Computed values

optB88-vdW//rev-vdW-DF2 gives the elementary step Si(CH3)2(OH)* + * → Si(CH3)(OH)* + CH3* on Ru(0001) (remark: not checked against measurements) a reaction energy (each species adsorbed separately) of -0.29 eV.

RPBE//rev-vdW-DF2 predicts that cyclo[CH2CH2CH2CH2CH2CH]* + * → cyclo[CH2CH2CH2CH2CHCH]* + H* over Mo(321) (remark: not checked against measurements) has a reaction energy (each species adsorbed separately) of -0.25 eV.

optB88-vdW//rev-vdW-DF2 gives the H-transfer step from adsorbed CH3 to the Rh(111) surface, CH3* → CH2* + H* (remark: not checked against measurements) a reaction energy (each species adsorbed separately) of -0.12 eV.

optB88-vdW//r2SCAN+rVV10 predicts that the reaction O-H* + Ru(EtCp)(dmpd) → O-Ru(EtCp)* + Hdmpd (Ru(EtCp)(dmpd) = (2,4-dimethylpentadienyl)(ethylcyclopentadienyl)ruthenium) at a full inhibitor layer of butylphosphonic acid (bound by BuPO3H2 + OH* → PC4H10O3* + H2O; 3.4 per nm²), less one molecule per cell, on amorphous SiO2 surface with an OH density of 4.1 nm⁻² (supercell area of 1.45 nm²) (remark: not checked against measurements; one patch of a glass that a learned potential made; the slab has a lower form) has a reaction energy (from the separated reactants to the adsorbed products) of 0.13 eV and a reaction energy (from the separated reactants to the separated products) of 0.62 eV.

r2SCAN+rVV10//rev-vdW-DF2 predicts that the transfer of hfac from adsorbed Ir(hfac)(CO)2 to the Ir(211) surface to leave adsorbed Ir(CO)2 (hfac: hexafluoroacetylacetonate) (remark: this method puts whole depositions too far uphill) has a reaction energy (each species adsorbed separately) of -0.79 eV.